1. ferroelectric orthorhombic HfO₂, Lu on the Hf site (Lu_Hf), net spin 2 μB at charge +1 and 1 μB at charge 0: HISS + one-dimensional multiphonon theory with HSE06 coupling (remark: the same atoms are lower as another defect; the carrier changes its orbital on the way; from an extrapolated curve; near or past the s-wave limit, so it only shows fast capture; such values missed their lab check badly, and real capture can be far faster) direct multiphonon capture cross-section at 300 K (hole capture at charge 0) 8.5e-15 cm²
2. 4H-SiC, C vacancy complexed with Ga on the Si site (V_C–Ga_Si), on the hexagonal site of Si and the quasi-cubic site of C, net spin 1 μB at charge 0 and 0 μB at charge -1, in a metastable form at charge 0: r2SCAN + one-dimensional multiphonon theory with HSE06 coupling (remark: a lower electronic state was found; from an extrapolated curve; other routes probably dominate; such values missed their lab check badly, and real capture can be far faster) direct multiphonon capture cross-section at 300 K (hole capture at charge -1) 1.4e-21 cm²
3. alpha-GaN, interstitial Pt atom (Ptᵢ), net spin 0 μB at charge +2 and 1 μB at charge +1: HISS + one-dimensional multiphonon theory with HSE06 coupling (remark: such values missed their lab check badly, and real capture can be far faster) direct multiphonon capture cross-section at 300 K (hole capture at charge +1) 3.1e-17 cm²